Simulation summary

Calculations on cubic Ir1 Nb6 Pt1 in Pm-3, no. 200 with WC (remark: doubtful: it includes the strain energy of another functional's geometry) yield an enthalpy of mixing ΔH_mix from the Pm-3n end members Nb3Pt and Nb3Ir of -3.266 meV per atom.